DFT results

We ran DFT (PBEsol) on Ti3Pt3Sn2Si (P3m1) and found that its harmonic mean of the directional hole effective masses is 0.771 m₀, its arithmetic mean of the Voigt and Reuss shear moduli is 64.02 GPa, its isotropic Young's modulus in the Voigt–Reuss–Hill (VRH) scheme is 169.3 GPa, its stiffness matrix element C11 is 250.8 GPa and its stiffness matrix element C12 is 116.0 GPa.

We ran hybrid DFT (HSE06) on Ga4NSbPAs (I-4) and found that its harmonic mean of the directional hole effective masses is 0.577 m₀ and its energy relative to the composition-weighted average of Ga<sub>4</sub>NP<sub>2</sub>As and Ga<sub>4</sub>NSb<sub>2</sub>As in their I-42m forms is 13.82 meV atom⁻¹.

When In2S2Se (I41md) is calculated with DFT (PBEsol) (remark: doubtful), the harmonic mean of the directional hole effective masses is 0.726 m₀.

When rhombohedral gadolinium orthogallate (R3c) is calculated with AM05+U+SOC, the harmonic mean of the directional hole effective masses is 1.790 m₀, the maximum site-projected spin moment is 6.827 μ_B and the maximum on-site orbital magnetic moment (absolute value) is 0.008 μ_B.

When monoclinic Mg<sub>2</sub>Cd<sub>2</sub>TeS<sub>3</sub> (Pm) is calculated with DFT (PBEsol) (remark: doubtful: it relaxed to a cell whose proportions differ from the given one's by over 8%), the harmonic mean of the directional hole effective masses is 0.388 m₀, the arithmetic mean of the Voigt and Reuss shear moduli is 12.39 GPa, the isotropic Young's modulus in the Voigt–Reuss–Hill (VRH) scheme is 32.70 GPa, the highest Γ-point phonon frequency of the simulation cell is 366.0 cm⁻¹, the energy relative to the composition-weighted average of MgCdTe<sub>2</sub> and MgCdS<sub>2</sub> in their Pm forms is -17.03 meV atom⁻¹ and the Poisson's ratio (Voigt–Reuss–Hill average) is 0.320.

We ran DFT (LDA) on monoclinic CsNaSn<sub>2</sub>O<sub>3</sub> (C2) and found that its harmonic mean of the directional hole effective masses is 0.725 m₀.

We ran DFT (PBEsol) on monoclinic KNa<sub>5</sub>H<sub>4</sub>F<sub>2</sub> (Cm) (remark: doubtful) and found that its harmonic mean of the directional hole effective masses is 2.471 m₀.

We ran DFT (r2SCAN) on tetragonal BaSrW<sub>2</sub>O<sub>8</sub> (I-4) and found that its harmonic mean of the directional hole effective masses is 2.742 m₀, its highest Γ-point phonon frequency of the simulation cell is 938.5 cm⁻¹ and its energy relative to the composition-weighted average of BaWO<sub>4</sub> and SrWO<sub>4</sub> in their I41/a forms is 10.12 meV atom⁻¹.

We ran GLLB-SC on tetragonal Ca<sub>4</sub>BiTe<sub>2</sub>Cl (I4/mmm) and found that its harmonic mean of the directional hole effective masses is 0.664 m₀.

We ran HSE06+D3(BJ) on monoclinic Al<sub>2</sub>P<sub>2</sub>Se<sub>5</sub>S (Cm) (remark: doubtful) and found that its harmonic mean of the directional hole effective masses is 0.507 m₀.

When MgCdAs4 (F222) (1 + 1 superlattice) is calculated with DFT (r2SCAN), the harmonic mean of the directional hole effective masses is 0.261 m₀ and the highest Γ-point phonon frequency of the simulation cell is 270.8 cm⁻¹.

We ran MVS on rhombohedral Pb<sub>3</sub>GeO<sub>8</sub> (R-3) (remark: doubtful: the gap is so narrow that the bands may be inverted) and found that its harmonic mean of the directional hole effective masses is 1.861 m₀.